First-principles data

ωB97M-V/SMD//B3LYP-D4 with no outer waters run on [Pt(C₂O₄)(OH)₂(H₂O)₂] dissolved in water, octahedral, singlet, ligand bound by 2 carboxyl O; ligand, in any protonation state: oxalate finished: minimum Wiberg bond order between Pt and a carboxyl O of the ligand = 0.35, greatest Wiberg BO of any Pt–O(carboxy) bond = 0.49, lowest Pt–OH Wiberg bond index = 0.55, maximum platinum–hydroxide bond order (Wiberg) = 0.63, minimum platinum–water Wiberg bond index = 0.27, WBI_max(Pt–OH₂) = 0.33
HISS run on a regular Al-O bond near the interface of amorphous Al2O3 on monolayer WSe2, 1.8 Å into the amorphous Al2O3 from interface 1, total charge 0, reaction: among the atoms of Al-O + H2, a step that breaks Al-O and H-H and forms Al-H, Al-O and O-H (remark: one path at one site in one model; a more direct path may be much lower; an end point may not be fully relaxed; the path dips below its end; not checked against measurements) finished: reverse reaction barrier = 0.88 eV
HSE06-D3(BJ)//r2SCAN+rVV10 run on low-cristobalite SiO₂(101) carrying 4.9 single (Q³) SiOH groups per 100 Å², reaction O-H* + TiCp(NMe2)3 → O-Ti(C5H5)(NMe2)2* + HNMe2 (first ligand exchange), 1.63 nm² cell finished: calculated energy gap of the unreacted thin slab including surface states = 7.75 eV, position of the slab's highest filled level on the vacuum scale prior to the reaction step = -9.20 eV, vacuum-aligned lowest empty level of the slab before the surface reaction = -1.44 eV, calculated final-state band gap E_g of the thin slab (with surface states, without any gas-phase product) = 4.12 eV, vacuum-aligned highest occupied eigenvalue of the slab in the final state without any gas-phase product = -5.70 eV, lowest unoccupied eigenvalue of the final-state slab (E_vac = 0, any gas-phase product removed) = -1.57 eV
HSE06-D3(BJ)//r2SCAN+rVV10 run on (100) surface of β-ZrF₄, reaction Zr* + 4 F* + 4 iPrOH(g) → Zr vacancy + Zr(OiPr)4(g) + 4 HF(g) at a top Zr atom (originally bonded to 6 F), 1.54 nm² cell (remark: r2SCAN+rVV10 missed its lab check on which materials etch) finished: energy change of the overall reaction per etched atom = 4.67 eV
GGA-PBEsol run on 2D NbOF₂ (monolayer, NbOI₂ prototype), in a form with the cell's two metals shifted opposite ways, on its own relaxed lattice (remark: not checked against measurements) finished: energy relative to the polar phase = -13.47 meV per 8-atom cell
transition-state theory on r2SCAN+rVV10 run on W adatom on Nb(110) (remark: this method missed its lab check on barriers) finished: adatom hop rate per path along the easy diffusion direction at 25 °C = 540 s⁻¹, adatom hop rate per path along the easy diffusion direction at 100 °C = 42000 s⁻¹, adatom hop rate per path along the easy diffusion direction at 250 °C = 6.2e+06 s⁻¹, adatom hop rate per path along the easy diffusion direction at 400 °C = 9.8e+07 s⁻¹
GGA-PBEsol run on cubic Al (Fm3̄m), atomic F adsorbate on the (111)-oriented surface, unreconstructed, with the B step (close-packed, with a triangular microfacet), on the vicinal (332) surface with terraces 13.1 Å wide, one F per 8.5 Å of step, with F at the step, bonded to 2 Al of the step's edge (remark: converged only to about 0.04 eV) finished: WF shift vs. the pristine surface = 0.02 eV
LAK on r2SCAN geometries run on InAlP2 (P-4m2) with Si on 3.12% of the In sites (3.4×10²⁰ cm⁻³), ordered alloy, periodic array of neutral dopants, at the undoped r2SCAN lattice, no spin-orbit coupling (remark: not checked against measurements) finished: free-electron-to-donor ratio n/N_D = 1
r2SCAN+rVV10 on rev-vdW-DF2 geometries run on bare NiAl(110), ordered monolayer of the thiol C2H6S (R-SH → RS* + ½ H2, R = ethyl), 4.33 molecules per nm², 1 per cell (remark: not checked against measurements) finished: reaction energy per molecule relative to the uncoated surface and gas-phase molecules (negative = favorable) = -1.30 eV, substrate work function before coating = 4.86 eV
rev-vdW-DF2 run on uncoated beta-Ga₂O₃(010), ordered monolayer of the alcohol C18H38O (R-OH → RO* + H*, R = octadecyl, H* on a surface anion), 1.46 molecules per nm², 1 per cell (remark: not checked against measurements; the uncoated surface has a lower, rebuilt form; includes a rearrangement of the surface) finished: reaction energy per molecule relative to the uncoated surface and gas-phase molecules (negative = favorable) = -3.87 eV, area-normalized reaction energy with respect to the uncoated substrate and the vapor (negative values favorable) = -5.6 eV/nm²
PBEsol on rescaled r2SCAN geometries run on PtAl (P213), free-standing 0.73 nm thick (100) film, 6 atomic layers, both faces Al/Pt-terminated and cut 0.92 Å above the next Al/Pt layer, with 4.2 N atoms/nm² adsorbed in an ordered layer on the top face, 300 K, current along the more conductive in-plane <100> axis (remark: not checked against measurements) finished: Sharvin conductance per width G_Sh/W at a Fermi-level offset of -0.2 eV = 3.21 G₀/nm, Sharvin conductance per width G_Sh/W at a Fermi-level offset of -0.1 eV = 3.08 G₀/nm, Sharvin conductance per width G_Sh/W at a Fermi-level offset of +0.1 eV = 3.71 G₀/nm, Sharvin conductance per width G_Sh/W at a Fermi-level offset of +0.2 eV = 2.91 G₀/nm
LAK on r2SCAN geometries run on amorphous GaZnO_x (Ga/Zn = 2/1), Zn atom (neighbours O at 1.89, 2.00, 2.00 and 2.11 Å; nearest metal Ga at 3.11 Å; 5.13 Å from the defect) at an O vacancy holding one H (charge 0; as H on metal; the missing O was bonded to 3 Ga; nearest metals Ga at 2.2 Å, Ga at 2.3 Å, Ga at 2.4 Å, Ga at 2.7 Å and Zn at 3.0 Å) (remark: a learned potential made the glass; this form is never the stable one in HSE06) finished: s contribution to the local spin moment in the PAW sphere = 0.004 electrons, p-projected spin density integrated over the atomic PAW sphere = 0.002 electrons, d-orbital spin population in the atom's PAW sphere = 0.001 electrons
HISS run on missing nitrogen atom with 2 added hydrogen atoms near the interface of Si₃N₄ with the polar faces of GaN, 1.4 Å into the amorphous Si3N4 from interface 2, the N face, (000-1), of GaN against Si3N4 (remark: one site in one model; one charge is only metastable; the passivant doesn't stay bonded at the defect; the same calculation in HSE06 missed its lab check) finished: (+2/+1) charge transition level above the VBM of GaN = 0.16 eV
r²SCAN run on a Si dangling bond (backed by three C) with N in place of the Si near the interface of SiO2 on the polar faces of 4H-SiC (model 3), 0.7 Å into the 4H-SiC from interface 1, the Si face, (0001), of 4H-SiC against SiO2 (remark: one site in one model; one charge is only metastable; the same calculation in HSE06 missed its lab check) finished: E_t − E_v (0/-1), 4H-SiC = 2.63 eV, E_t − E_v (-1/-2), 4H-SiC = 3.10 eV
r²SCAN run on amorphous InGaZnO4 of low density (5.53 g/cm³), O atom (bonded to 2 In and 1 Ga; 3.94 Å from the defect) at an O vacancy (charge 0; the missing O was bonded to 2 In and 2 Ga; nearest metals Ga at 1.8 Å, In at 1.9 Å, Ga at 2.4 Å, In at 2.6 Å and Ga at 3.4 Å) (remark: not checked against measurements; a learned potential made the glass; with the core hole its sign may differ) finished: initial-state O 1s core-level binding energy shift relative to the O average in the defect-free film = -0.29 eV, initial-state ΔBE(O 1s) vs. the same atom without the defect = -0.18 eV
GGA-PBEsol run on cubic titanium nitride (TiN) (Fm3̄m), open step edge running parallel to [112̄] on N-terminated (111) terraces, unreconstructed, one layer high, from the vicinal (243) surface with terraces 8.9 Å wide, second lowest-energy edge termination in PBEsol at midway chemical potentials, whose least coordinated atom is N with 2 neighbours, stoichiometric, mean over the N atoms with 3 neighbours within 2.53 Å finished: z − z_bulk (z along the outward normal of the vicinal surface) = -0.18 Å, average relative bond-length change Δd/d_bulk = -9.6 %
r²SCAN run on Ga dangling bond with As, As, O back bonds plus an extra S, near the interface of Al₂O₃ and cation-terminated In₀.₅Ga₀.₅As(001), 0.4 Å into the In0.5Ga0.5As from interface 1, the upper cation-terminated (001) face of In0.5Ga0.5As against Al2O3 (remark: one site in one model; a lower structure may be missing; the passivant also bonds to other atoms; the same calculation in HSE06 missed its lab check) finished: (+1/-1) charge transition level above the VBM of In₀.₅Ga₀.₅As = 0.10 eV
ωB97M-V/C-PCM//B3LYP-D4 run on Si–N bond cleavage in Si(NH₂)₂F-N(SiH₃)₂ (a silicon nitride cluster model) by OH⁻ with N(CH₃)₄⁺ in aqueous solution, 3 further explicit waters, etchant at 1 mol/L, its parts already together, associative path (remark: this method missed its lab check) finished: ΔG_RC relative to isolated reactants (T = 25 °C) = 37.2 kJ mol⁻¹, free energy of TS1 (Si–O formation with H transfer) relative to the isolated reactants at 25 °C = 38.2 kJ mol⁻¹, Gibbs free energy change for forming the intermediate adduct from the separated reactants at 25 °C = -19.3 kJ mol⁻¹, Gibbs energy of the Si–N cleavage/H-transfer transition state TS2 at 25 °C relative to the reactants at infinite separation = 38.6 kJ mol⁻¹, Gibbs free energy of the product complex relative to the separated reactants at 25 °C = -34.5 kJ mol⁻¹
r2SCAN with half a core hole run on amorphous phase of In-Ga-Zn-O with 2:1:3 cation stoichiometry, O atom (neighbours Ga at 1.92 Å (which has 4 O), In at 2.19 Å (6 O), In at 2.21 Å (5 O), In at 2.43 Å (6 O); 2.69 Å from the defect) at an O vacancy (charge +2; the missing O was bonded to 3 In and 1 Zn; nearest metals In at 2.2 Å, Zn at 2.4 Å, In at 2.4 Å, In at 2.5 Å and Zn at 2.8 Å), 1 eV broadening, energy scale calibrated to ZnO's measured peak (remark: not checked against measurements; a learned potential made the glass) finished: O K-edge absorption cross section at the 1st of 2 peaks = 1.41 Mb, X-ray absorption cross-section σ at the 2nd of 2 O K-edge peaks = 0.91 Mb
r2SCAN+rVV10//rev-vdW-DF2 run on dissociation of adsorbed AlCl₃ into adsorbed AlCl₂ and Cl on the F-covered, Al-terminated Al₃Ti(110) surface (15.0 F nm⁻²), 1.4 nm² cell (remark: the same calculation in rev-vdW-DF2 missed its lab check on clean surfaces' barriers; the saddle has no imaginary mode on a rigid slab; the surface itself rearranges; counts from the reactant's rearranged layer; may include a further rebuilding of the surface; any barrier to entering the layer is left out) finished: transition-state energy referenced to the vapor-phase reactant = -0.47 eV
HSE run on interstitial O near the interface of orthorhombic HfO2(100) on amorphous SiO2, 4.8 Å into the amorphous SiO2 from interface 1, bonded to 2 Si at charge 0, bonded to 2 Si at charge -2 (remark: one site in one model; a metastable level; the defect moves or rebonds away from this site; its depth differs with its charge; this method missed its lab check; includes rebonding) finished: total mass-weighted displacement, 0/-1 = 25.7 amu^½ Å
harmonic transition-state theory on r2SCAN+rVV10//rev-vdW-DF2 run on reaction MoH2Cp2* + H* → MoH2(Cp)* + CpH* on Mo(110) (remark: the same calculation in rev-vdW-DF2 missed its lab check on barriers; an adsorbate's ring lies on the surface, and has nearly left its metal; the saddle is only one stage's, and another may be higher; the barrier may be far too high, as the path may not begin at the reactant's lowest pose; DFT didn't follow the whole path) finished: base-10 logarithm of the per-site forward rate constant in s⁻¹ at 200 °C and unit coverages = -0.5, base-10 logarithm of the per-site forward rate constant in s⁻¹ at 300 °C and unit coverages = 1.9, base-10 logarithm of the per-site forward rate constant in s⁻¹ at 400 °C and unit coverages = 3.6
r²SCAN run on cubic aluminum arsenide (AlAs) (F4̄3m), in shear on (110) along [001], other stresses relaxed finished: normal strain ε_n across the shear plane at γ = 21% = 1.1 %, normal strain ε_n across the shear plane at γ = 24.5% = 2.1 %, normal strain ε_n across the shear plane at γ = 28% = 3.7 %, normal strain ε_n across the shear plane at γ = 28.9% = 4.8 %, normal strain ε_n across the shear plane at γ = 29.8% = 5.7 %
HISS run on near-interface Ti_Hf in an a-HfO₂/a-InGaZn₄O₇ stack, 0.7 Å into the amorphous HfO2 from interface 1, at a site bonded to 5 O, Fermi level at the VBM of amorphous InGaZn4O7, against hcp Ti and hcp Hf (remark: one site in one model; a hybrid's energy for a metal is a doubtful reference; not checked against measurements) finished: ΔH_f (q = 0) = 0.78 eV
DLPNO-CCSD(T)/CBS//B3LYP-D4 plus ωB97M-V/SMD solvation run on wet-etch reaction in which HF in water breaks the Si-Si bond of silicon modeled as a SiH(SiH₃)₂-SiH₃ cluster, 2 further explicit waters, etchant at 1 mol/L, an alternative to the lowest path found, associative path (remark: this method missed its lab check) finished: overall free-energy barrier ΔG‡ (25 °C, largest climb from the reactants or any earlier minimum) = 154.0 kJ mol⁻¹
binary-encounter-Bethe (BEB) theory on Hartree-Fock orbitals with an ωB97M-V threshold run on gaseous Al(NEt2), name: (diethylamido)aluminium (remark: this method missed its lab check) finished: total electron ionization (EI) cross-section maximum = 16.3 Å²
r²SCAN run on F-43m InSb containing 4.5×10²⁰ cm⁻³ of Se_Sb defects (3.12% of Sb sites), periodic array of neutral dopants, at the undoped r2SCAN+rVV10 lattice, no spin-orbit coupling (remark: not checked against measurements; the doped cell's gap is inverted) finished: ΔE of the lowest split CBM level (doped minus undoped) = -0.173 eV, spectral weight of the lowest level formed by splitting of the conduction band edge E_c = 89 %, shift of the second-lowest split CBM level upon doping = 0.491 eV, spectral weight of the second-lowest sublevel of the split CBM = 8 %
ωB97M-V//r2SCAN+rVV10 with a CCSD(T) cluster correction run on H-covered Ge(001)-2×1, reaction SiHCl3(g) + H* → SiHCl2* + HCl(g) (exchange with a surface group; the molecule's Si atom gives one of its own H atoms to the leaving group, and takes the surface's) at a surface Sn atom next to Ge, 2.56 nm² cell (remark: not checked against measurements) finished: activation energy from an intermediate = 1.95 eV, E_TS − E(separated reactants) = 1.57 eV, reverse activation barrier measured from the adsorbed final state = 1.39 eV, overall barrier height, largest energy difference between any state and a later, higher one, counting desorption = 1.96 eV
PBEsol on HSE06 geometries run on ordered Hf₀.₅Zr₀.₅O₂ (Pc), Fe atom occupying a Hf lattice site (Fe(Hf)), polar orthorhombic phase, Hf and Zr in alternate (001) planes, charge +1, spin 5/2, about C1 symmetry, nucleus: O with 1 Fe at 2.16 Å, 1 Hf at 2.29 Å and 1 Zr at 2.33 Å, 2.16 Å from the atom with the most spin (remark: a lower, rearranged state exists; not a gapped ground state in this method) finished: isotropic hyperfine interaction with the oxygen-17 nucleus = -15.0 MHz, anisotropic part b of the ¹⁷O hyperfine interaction (A∥ = a_iso + 2b) = -17.3 MHz, quadrupolar coupling constant χ of oxygen-17 = -9.17 MHz, site spin magnetisation (Voronoi-cell integration) = 0.761 electrons
rev-vdW-DF2 run on the reaction BH2* → BH* + H* on Rh(100) (remark: not checked against measurements) finished: energy of reaction with all species adsorbed separately = -0.21 eV
rev-vdW-DF2 run on atomic Ru adsorbed on Ru/Si-terminated CsCl-type RuSi(110) precovered with 12.3 Si per nm², 0.97 nm² cell (remark: this method missed its lab check on clean surfaces; the surface itself rearranges) finished: formation energy, Ru(s) reference = -0.39 eV, shift in adsorption energy vs. the clean surface (positive if weaker) = -2.25 eV
PBEsol on HSE06 geometries run on Si, substitutional W atom (W(Si)), charge -1, spin 1/2, about D2d symmetry, nucleus: W with 4 Si at 2.41 Å, part of the defect and with the most spin (remark: transition-metal guests' couplings missed their lab check; the orbital term is left out, and may be large; the isotropic part lacks core polarization) finished: anisotropic ¹⁸³W hyperfine coupling constant b (A∥ = a + 2b) = 14.4 MHz